Task: estimate the HSE06 ΔSCF on r2SCAN+rVV10 geometries result for a surface Hf atom (bonded to 6 O and H; 1.1 Å below the adsorbate-free surface's top heavy atom) beside reacted B2H6 (rearranged) on hydroxylated m-HfO₂(001) at a bridging OH coverage of 7.6 nm⁻² (adsorbed at an areal density of 0.95/nm²) (remark: its lab check passed, but had no case like this; other products may be lower; less sure for a transition metal in a compound).
Answer: ΔBE(Hf 4f7/2) vs. the substrate peak 0.29 eV